Calculations on SnPt2Te6 (space group P-3m1) (-2.4% uniaxial strain along [0001]) with PBE+D3(BJ) yield a ⟨ε_⊥⟩ of 0.671 %.
Calculations on 14H-silicon carbide (space group P3m1) ([11̄00] axis strained uniaxially by +1.6%) with DFT (r2SCAN) yield a ⟨ε_⊥⟩ of -0.205 %.
Calculations on ordered Sn₁.₅Ge₀.₅C (space group I4̄m2) ([110] axis strained uniaxially by +0.75%) with DFT (PBE) yield a ⟨ε_⊥⟩ of -0.235 %.
With DFT (r2SCAN), we obtain for Ag₆AuPd (space group P4/mmm) ([001] axis strained uniaxially by -3%) a ⟨ε_⊥⟩ of 1.378 %.
Calculations on LiAgGa2O4 (space group P3m1) (-2.4% uniaxial strain along [0001]) with DFT (PBEsol) yield a ⟨ε_⊥⟩ of 0.725 %.
Calculations on AlHf (space group P6̄m2) ([11̄00] axis strained uniaxially by +1%) with DFT (PBEsol) yield a ⟨ε_⊥⟩ of -0.362 %.
With rev-vdW-DF2, we obtain for WCu₂S₂Se₂ (space group P2) ([010] axis strained uniaxially by +4.5%) (remark: doubtful) a ⟨ε_⊥⟩ of -0.685 %.
Calculations on Sn₂Ba₃ (space group P4₃2₁2) ([001] axis strained uniaxially by -1.5%) with DFT (r2SCAN) yield a ⟨ε_⊥⟩ of 0.424 %.